formula & system & theory & remark & result \\
\hline
a-InGaZnO$_4$ with 6.9 surface OH sites per nm² & band of the C-C stretch of CH3 bonded to C (mixed with the skeletal bend at SiH2 bonded to N and O; bend of OH bonded to Ga and In; the 3rd highest in wavenumber of 3 such; one mode per cell) at the reacting site before the step O-H* + O-SiH2(NHtBu)* → (O)2SiH2* + tBuNH2 (earlier: SiH2(NHtBu)2 binds at O-H and loses NHtBu as tBuNH2), in-plane cell area of 1.2 nm² & GGA-PBEsol & not checked against measurements; one small patch, and a learned potential made the glass; rough, from few k-points & sum of the two in-plane components of the infrared intensity per cell 18 km/mol \\
bare Ru(0001) surface & band of the wag of NH2 bonded to two Ru (one mode per cell) at the reacting site before the step NH2* → NH* + H* (earlier: NH2 is adsorbed alone), in-plane cell area of 1.0 nm² & r2SCAN+rVV10 & not checked against measurements & I$_{IR}$ per cell (E ⊥ surface) 0.0 km/mol \\
OH-terminated α-cristobalite SiO$_2$(101) with 4.9 single Si-OH groups per nm² & band of the antisymmetric N-C stretch of CH3 bonded to N (the higher in wavenumber of 2 such; one mode per cell) at the reacting site after the step O-H* + SiMe2(NMe2)2 → O-SiMe(NMe2)2* + CH4, in-plane cell area of 1.6 nm² & rev-vdW-DF2 & not checked against measurements; the product may have lower forms & I$_{IR}$ per cell (E ⊥ surface) 15 km/mol \\
hydroxylated monoclinic HfO2(-111), with 2.3 terminal OH and 2.3 bridging OH per nm² & band of the Hf-O stretch of O bonded to two Hf and Ru (the lower in wavenumber of 2 such; one mode per cell) at the reacting site after the step O-H* + RuCp2 → O-Ru(C5H5)* + CpH, 1.3 nm² cell & rev-vdW-DF2 & not checked against measurements; the product may have lower forms; less sure, as it couples to atoms that were held & I$_{IR}$ per cell (E ⊥ surface) 0.2 km/mol \\
Ge(100)-(2×1) with the dangling bond of each dimer atom saturated by H & band of the skeletal bend at N bonded to two C and Hf (mixed with the torsion of CH3 bonded to C; skeletal bend at Hf bonded to Ge and three N; the lower in wavenumber of 2 such; one mode per cell) at the reacting site after the step Ge-H* + Hf(NEtMe)4 → Ge-Hf(NEtMe)3* + HNEtMe, in-plane cell area of 1.3 nm² & r2SCAN+rVV10 & not checked against measurements; the product may have lower forms & I$_{IR}$ per cell (E ⊥ surface) 1.0 km/mol \\
hydroxylated alpha-Al$_2$O$_3$ (0001) carrying 15.3 × 10¹⁴ bridging OH/cm² & band of the symmetric Al-O stretch of OH bonded to two Al and Hf (mixed with the symmetric Hf-O stretch of OH bonded to Hf; one mode per cell) at the reacting site before the step O-H* + O-Hf(OH)3* → (O)2Hf(OH)2* + H2O (earlier: HfCl4 binds at O-H and loses Cl as HCl, then H2O replaces the grafted group's Cl with OH, releasing HCl (three times)), in-plane cell area of 1.4 nm² & rev-vdW-DF2 & not checked against measurements; less sure, as it couples to atoms that were held & I$_{IR}$ per cell (E ⊥ surface) 0.4 km/mol \\
bare Mo(110) & band of the symmetric N-C stretch of CH3 bonded to N (one mode per cell) at the reacting site before the step NMe2* → NMe* + CH3* (earlier: NMe2 is adsorbed alone), 1.1 nm² cell & r2SCAN+rVV10 & not checked against measurements & I$_{IR}$ per cell (E ⊥ surface) 8.7 km/mol \\
β-Si$_3$N$_4$(0001) surface terminated with 6.0 NH$_2$ and 6.0 NH per nm² & band of the O-C stretch of CH3 bonded to O (2 modes per cell) at the reacting site after the step N-H* + SiPh(OMe)3 → N-SiPh(OMe)2* + MeOH, in-plane cell area of 1.5 nm² & rev-vdW-DF2 & not checked against measurements; the product may have lower forms & I$_{IR}$ per cell (E ⊥ surface) 63 km/mol \\
Si(100)-(2×1), with one H on each dimer atom & band of the antisymmetric deformation of CH3 bonded to N (4 modes per cell) at the reacting site after the step Si-H* + Mo(NtBu)2(NMe2)2 → Si-Mo(NtBu)2(NMe2)* + HNMe2, 1.2 nm² cell & r2SCAN+rVV10 & not checked against measurements; the product may have lower forms & I$_{IR}$ per cell (E ⊥ surface) 2.8 km/mol \\
diamond(111) with 1 ML of H (one on each surface C atom) & band of the bend of CH bonded to three C (mixed with the motion of the slab's own bonds; 10 modes per cell) at the reacting site before the step C-H* + Hf(NMe2)4 → C-Hf(NMe2)3* + HNMe2, in-plane cell area of 0.9 nm² & GGA-PBEsol & not checked against measurements; rough, from few k-points & sum of the two in-plane components of the infrared intensity per cell 3.0 km/mol \\
bare Rh(111) surface & band of the Hf-Cl stretch of Cl bonded to Hf (one mode per cell) at the reacting site after the step HfCl4 → HfCl3* + Cl*, in-plane cell area of 1.0 nm² & rev-vdW-DF2 & not checked against measurements; the product may have lower forms & I$_{IR}$ per cell (E ⊥ surface) 19 km/mol \\
NH$_2$/NH$_3$-terminated GaN(0001) (3:1 ratio, all surface Ga atoms capped) & band of the N-H stretch of hydrogen-bonded NH3 bonded to Ga (mixed with the N-H stretch of hydrogen-bonded NH2 bonded to Ga; the highest in wavenumber of 3 such; 3 modes per cell), in-plane cell area of 1.0 nm² & GGA-PBEsol & not checked against measurements; the slab has an unscreened polarization field & I$_{IR}$ per cell (E ⊥ surface) 0.4 km/mol \\